rev-vdW-DF2 on r2SCAN+rVV10 geometries gives the reaction Si-O + HBr → Si-Br + H-O of one molecule with one Si-O bond in Si₃₂P₄O₇₄ supercell representing PSG with Si/P = 8 (representative scissile bond of 1.61 Å, attacked Si center 4-fold coordinated by O, departing O 2-fold by Si with a bond angle of 162°) (remark: not checked against measurements; the glass is a bond-switching model) a ΔE(free molecule + empty glass → pre-reaction complex) of -0.31 eV.
PBE0-D3(BJ) on r2SCAN+rVV10 geometries gives the reaction Si-C + NH3 → Si-NH2 + H-C of one molecule with one Si-C bond in amorphous silicon oxycarbide with 9% C and no H (modelled as Si42C10O64) (at one 2.05 Å bond picked for a low transition state, with the attacked Si bonded to 2 O and 2 C, and the leaving C to 4 Si at angles of 100°, 101° and 113° to the bond) (remark: not checked against measurements; the glass is a bond-switching model) a ΔE(free molecule + empty glass → pre-reaction complex) of -0.68 eV.